DFT results

Formula; Symmetry; System; Theory; Remark; Result
Ni6FeMn; P4/mmm; neutral Ni vacancy (V_Ni) (next to 2 Fe, 2 Mn and 8 Ni), supercell of 32 atoms; PBEsol; -; "density of states within about 0.4 eV of the Fermi level 0.908 states/eV per atom; spin polarisation near the Fermi level -13.43 %; net spin moment of the cell 38 μB; largest spin moment on one atom 3.278 μB"
Ni3Pd3GeSi2; P31m; -; WC; -; density of states within about 0.4 eV of the Fermi level 0.281 states/eV per atom
AlWN2; P3m1; neutral interstitial N (N_i), supercell of 32 atoms; optB86b-vdW; -; density of states within about 0.4 eV of the Fermi level 0.209 states/eV per atom
Zr5Si2As; Fmmm; neutral N interstitial, 32-atom cell; HSE06; -; density of states within about 0.4 eV of the Fermi level 0.539 states/eV per atom
Pt2Si; I4/mmm; Nb substituting for Si, 1 in 8; HSEsol; -; density of states within about 0.4 eV of the Fermi level 0.226 states/eV per atom
Fe; Fm-3m; substitutional Ir atom (Ir_Fe), 1 in every 27 substituted; HSE06; -; "density of states within about 0.4 eV of the Fermi level 0.535 states/eV per atom; spin polarisation near the Fermi level -56.31 %; largest spin moment on one atom 3.233 μB"
AlB2-type TaB2; P6/mmm; -; LAK; -; density of states within about 0.4 eV of the Fermi level 0.298 states/eV per atom
Cu4Ag4PtRu5; P-1; -; HSE06; -; "density of states within about 0.4 eV of the Fermi level 0.599 states/eV per atom; energy of mixing from Pt3Ag2Cu2 and Ru3Ag2Cu2 in the C2/m structure 9.407 meV/atom"
Ag3Au8Sr; Cm; Li incorporated on the Ag sublattice (Li_Ag) (next to 4 Ag and 12 Au), 16.7% Li-doped; AM05; -; density of states within about 0.4 eV of the Fermi level 0.275 states/eV per atom
V3Mo5N8; P2/m; -; r²SCAN+rVV10; -; density of states within about 0.4 eV of the Fermi level 0.359 states/eV per atom
Ni2H; P-3m1; neutral H vacancy (V_H), supercell of 27 atoms; HSE06; doubtful: the cells may be in different spin or electronic states, so their differences needn't come from the stated change; "density of states within about 0.4 eV of the Fermi level 0.215 states/eV per atom; spin polarisation near the Fermi level -29.39 %; net spin moment of the cell 12.85 μB; largest spin moment on one atom 0.844 μB"
AgAu3Cu2Ga4; Amm2; -; LDA; -; density of states within about 0.4 eV of the Fermi level 0.293 states/eV per atom
Zn2Au3Pd7; Fmmm; Ga incorporated on the Zn sublattice (Ga_Zn), 1 in every 6 substituted; r2SCAN; -; density of states within about 0.4 eV of the Fermi level 0.642 states/eV per atom
Tl3Dy; Pm-3m; Cd incorporated on the Tl sublattice (Cd_Tl), 1 in every 24 substituted; HSE12s; doubtful: the cells may be in different spin or electronic states, so their differences needn't come from the stated change; "density of states within about 0.4 eV of the Fermi level 0.290 states/eV per atom; spin polarisation near the Fermi level 1.91 %; net spin moment of the cell 41.03 μB; largest spin moment on one atom 5.115 μB"
TiNbCSn; P-3m1; neutral Nb-on-Ti antisite (Nb_Ti), supercell of 32 atoms; r²SCAN+SOC; -; density of states within about 0.4 eV of the Fermi level 0.506 states/eV per atom
D0c AlPt3; -; Ag incorporated on the Al sublattice (Ag_Al), 1 in every 8 substituted; PBEsol; -; density of states within about 0.4 eV of the Fermi level 0.647 states/eV per atom
InNiRh2C; P4/mmm; neutral Ni vacancy (V_Ni), supercell of 30 atoms; r2SCAN; -; density of states within about 0.4 eV of the Fermi level 0.466 states/eV per atom
CuO; P4_2/mmc; S incorporated on the O sublattice (S_O), 1 in every 16 substituted; r2SCAN; doubtful: a missing or small moment may come from starting with too little spin, or none; density of states within about 0.4 eV of the Fermi level 0.547 states/eV per atom
Al5Cu4Ru; Cm; neutral Cu vacancy (V_Cu) (next to 6 Al, 3 Cu and 1 Ru), supercell of 30 atoms; PBEsol; -; density of states within about 0.4 eV of the Fermi level 0.357 states/eV per atom
Zn3Ni4Fe; P4/mmm; -; r2SCAN; -; "density of states within about 0.4 eV of the Fermi level 0.473 states/eV per atom; spin polarisation near the Fermi level -31.70 %; largest spin moment on one atom 3.152 μB"
Zr3Hf2BN4; C2/m; -; PBEsol; -; "density of states within about 0.4 eV of the Fermi level 0.266 states/eV per atom; energy of mixing from Hf5BN4 and Zr5BN4 in the I4/m structure -0.213 meV/atom"
ScRu6P4; P-6m2; neutral P vacancy (9-fold site), 33-atom cell; r2SCAN; -; density of states within about 0.4 eV of the Fermi level 0.617 states/eV per atom
InCoMn2; F-43m; -; PBEsol; doubtful; "density of states within about 0.4 eV of the Fermi level 0.735 states/eV per atom; spin polarisation near the Fermi level 19.12 %; largest spin moment on one atom 3.102 μB"
L12 Ni3Ge; -; Pt incorporated on the Ge sublattice (Pt_Ge), 1 in every 8 substituted; PBEsol; -; density of states within about 0.4 eV of the Fermi level 0.982 states/eV per atom